DFT results

Rb2Au2Se3S in Amm2 by optB88-vdW (remark: doubtful: it includes the strain energy of another functional's geometry) -> energy of formation -0.65 eV per atom
monoclinic Sc2GaAlN4 in P2/m, #10 by DFT (PBEsol) -> hole mass (harmonic mean over directions) 0.585 m_e, shear modulus (Hill average) 133.7 GPa, Young's modulus (Hill average) 335.2 GPa, Poisson's ratio (Hill average) 0.254, longitudinal speed of sound in a polycrystal 8.972 km/s
Mg2Pd2Al in Immm by r2SCAN meta-GGA -> volume 17.3 Å³ per atom
cubic cuprous oxide (Cu2O) in Fd-3m, #227 by HSEsol -> calculated band gap 2.64 eV [experiment: Cu2O (Pn-3m): band gap 2.17 eV (0 K, direct)]
cubic Fe4Al3Ge in Im-3m, #229 by PBEsol+SOC -> density of states within about 0.4 eV of the Fermi level 1.044 states/eV per atom, largest spin moment on one atom 0.438 μB, largest orbital moment on one atom, in size 0.025 μB, energy of mixing from FeAl and FeGe in the Pm-3m structure -46.27 meV/atom
hexagonal SnMoS2Se2 in P-6m2, #187 by rVV10 -> lowest optical phonon at the zone centre (negative if imaginary) -40.51 cm⁻¹
tetragonal InGaAl2N4 in I-42m, #121, -1.2% (001) biaxial strain by PET-OMat-S (machine-learned potential) -> lowest optical phonon at the zone centre (negative if imaginary) 173.5 cm⁻¹
hexagonal ordered Ba0.5Ca0.5O in P63/mmc, #194 by N12 -> lowest optical phonon at the zone centre (negative if imaginary) 66.43 cm⁻¹, mean electronic relative permittivity 4.164, long-wavelength refractive index (mean over directions) 2.041, birefringence (extraordinary less ordinary index) 0.006
tetragonal WAg2Ni in P4/mmm, #123 by DFT (PBEsol) (remark: doubtful: the cell is unstable against strain in DFT) -> elastic constant C11 235.9 GPa, elastic constant C12 259.8 GPa, elastic constant C13 119.3 GPa, elastic constant C33 251.4 GPa, elastic constant C44 50.61 GPa
trigonal SnHgS2 in P-3m1, #164 by r2SCAN meta-GGA -> calculated smallest direct gap 0.755 eV
tetragonal VRhCoZn in I-4m2, #119, at p = 20 GPa by PET-MAD-S 1.6 (machine-learned potential) -> volume 11.5 Å³ per atom
TaPt2 in I4/mmm by LAK -> calculated band gap 0.00 eV
AlBN2 in P-4m2, at 5 GPa by r2SCAN meta-GGA (remark: without LO-TO splitting) -> top optical phonon 968 cm⁻¹
rhombohedral CsBaBr3 in R-3c, #167 by r2SCAN meta-GGA -> volume 46.6 Å³ per atom
Mo2AuC in R-3m, on the lattice of Nb2AuC by r2SCAN meta-GGA -> mean distance to the nearest neighbour 2.345 Å, mean distance from the Mo site to its 3 nearest neighbours 2.130 Å
trigonal CsAgHfF6 in P312, #149 by DFT-LDA -> volume 19.8 Å³ per atom
tetragonal Ga4BP5 in I-4m2, #119 by PET-OMat-S+D3(BJ) (machine-learned potential) (remark: without LO-TO splitting) -> top optical phonon 632 cm⁻¹
trigonal Hf3Ta2NbC6 in P-3m1, #164, using the Ti3Ta2NbC6 cell parameters by rSCAN -> density of states within about 0.4 eV of the Fermi level 0.239 states/eV per atom
cristobalite-type boron arsenate, +1.2% (110) biaxial strain by G0W0+BSE -> binding energy of the lowest direct exciton 1.842 eV, energy of the lowest bright exciton 6.575 eV, refractive index at 589 nm with excitons 1.700 [experiment: unstrained BAsO4 (tetragonal, I-4): refractive index 1.68 (at 589 nm)]
trigonal MgTlSbCl6 in P312, #149 by DFT (PBEsol) -> calculated band gap 3.00 eV
CsClF in I4/mmm by PBEsol+SOC -> calculated smallest direct gap 3.123 eV
triclinic Cu2ZnSnS3Se in P1, #1, uniaxial ε_[010] = +2%, ε⊥ = 0 by PBEsol+D3 (remark: doubtful: the gap is so narrow that the bands may be crossed or inverted) -> calculated band gap 0.02 eV
Sc4Al3N7 in R3m by r²SCAN+SOC (remark: doubtful: it includes the strain energy of another functional's geometry) -> energy of formation -1.79 eV per atom
Sc2ZnTiO6 in R-3 by DFT (PBEsol) -> bulk modulus 154 GPa
hexagonal LiTaTe2 in P63/mmc, #194 by PET-OMat-S (machine-learned potential) -> elastic constant C44 41.02 GPa, Poisson's ratio (Hill average) 0.207, longitudinal speed of sound in a polycrystal 3.489 km/s, transverse speed of sound in a polycrystal 2.122 km/s, elastic Debye temperature 245.8 K
tetragonal LaTiBN in P4/nmm, #129 by r2SCAN meta-GGA -> density of states within about 0.2 eV of the Fermi level 0.484 states/eV per atom, spin polarisation near the Fermi level -22.88 %, largest spin moment on one atom 1.044 μB
tetragonal ZrCo2Sb2 in I4/mmm, #139 by DFT-LDA (remark: doubtful: it includes the strain energy of another functional's geometry) -> energy of formation -0.03 eV per atom
Rb2LaAgI6 in P-3m1 by r2SCAN meta-GGA -> energy of formation -1.58 eV per atom
cubic ScCo4Zn in F-43m, #216, uniaxial strain ε = +3% along [111] by HSE06 hybrid DFT -> calculated band gap 0.00 eV
trigonal YGa4AlAs6 in P3m1, #156 by r2SCAN meta-GGA -> calculated band gap 0.91 eV
monoclinic Ca2Au2Ag2Si3Ge in C2, #5 by DFT-LDA (remark: doubtful: it includes the strain energy of another functional's geometry) -> energy of formation -0.48 eV per atom
Cs4AgAuPAs in Cm by PET-MAD-S 1.6 (machine-learned potential) -> transverse speed of sound in a polycrystal 1.242 km/s, elastic Debye temperature 125.3 K